Simulation summary

- Cl₆Fr₂GdK (Fm-3m): HSE06 calculated direct band gap 6.35 eV, calculated E_gap with SO coupling 6.21 eV
- Ca₂N₅NbW (Cmc2₁): HSE06 calculated direct band gap 2.93 eV, calculated E_gap with SO coupling 2.74 eV, calculated direct gap E_g,dir with spin-orbit coupling included 2.91 eV